DFT results

SevenNet-0 (machine-learned potential) predicts that Sc<sub>3</sub>NbCo<sub>4</sub> [P4/mmm, tetragonal] has a ΔE<sub>f</sub> of -0.37 eV atom⁻¹. PET-OMat-S (machine-learned potential) predicts that CdBe2HgSe4 [I-42m] has a ΔE<sub>f</sub> of -0.53 eV atom⁻¹. HSE06 predicts that Sn9Si7 [P3m1] (remark: doubtful: it includes the strain energy of another functional's geometry) has a ΔE<sub>f</sub> of 0.20 eV atom⁻¹. HSE06 gives Rb<sub>2</sub>KAg<sub>3</sub>Bi<sub>2</sub> [R-3m, rhombohedral] (remark: doubtful: it includes the strain energy of another functional's geometry) a ΔE<sub>f</sub> of -0.31 eV atom⁻¹. r²SCAN gives CoRuHf<sub>3</sub>Si<sub>4</sub> [Cm, monoclinic] a ΔE<sub>f</sub> of -0.75 eV atom⁻¹. LDA gives CdGaSbS [R3m, rhombohedral] (remark: doubtful: it includes the strain energy of another functional's geometry) a ΔE<sub>f</sub> of -0.38 eV atom⁻¹. PBEsol gives Pt3Ni [P4/mmm] a ΔE<sub>f</sub> of -0.05 eV atom⁻¹. r²SCAN predicts that BeCd<sub>3</sub>Te<sub>3</sub>S [R3m, rhombohedral] has a ΔE<sub>f</sub> of -0.57 eV atom⁻¹.